First-principles data

r2SCAN+U predicts that CsCaCrF6 in Imma, No. 74 has a quadrupole coupling size (Ca) of 3.33 MHz, a highest NQR line (Ca) of 0.697 MHz, a field gradient Vzz (Cr) of 3.42 ×10²¹ V/m², a field gradient's asymmetry (Cr) of 0.02, a quadrupole coupling size (Cr) of 12.4 MHz and a highest NQR line (Cr) of 6.21 MHz.
r2SCAN+U+rVV10 shifted to the HSE06 gap gives KCuCrCl6 in C2, No. 5 a refractive index at 589 nm (at 33° from c) of 1.75, a refractive index at 589 nm (at 36° from a) of 1.85 and a refractive index at 589 nm (along b) of 1.91.